First-principles data

Crystal, Symmetry, Case, Theory, Remark, ⁹¹Zr isotropic hyperfine coupling constant [MHz]
monoclinic ZrO2, -, "Nb–Sc complex (Nb_{Zr}–Sc_{Zr}), charge +1, spin 1/2, about C1 symmetry, nucleus: Zr with 7 O at 2.04 to 2.27 Å, 2.18 Å from the atom with the most spin", PBEsol on HSE06 geometries, "a lower, rearranged state exists; the isotropic part is numerically unsure by about 3 MHz; the isotropic part lacks core polarization", 7.04
ordered Hf0.5Zr0.5O2, "Pc, no. 7", "C–Sr complex (C_{O}–Sr_{Hf}), polar orthorhombic phase, Hf and Zr in alternate (001) planes, charge -1, spin 1/2, on the O site with 2 Hf and 1 Zr at a mean 2.11 Å, about C1 symmetry, nucleus: Zr with 7 O at 2.05 to 2.30 Å, 3.55 Å from the atom with the most spin", PBEsol on HSE06 geometries, the isotropic part is numerically unsure by about 3 MHz; the isotropic part lacks core polarization, -4.78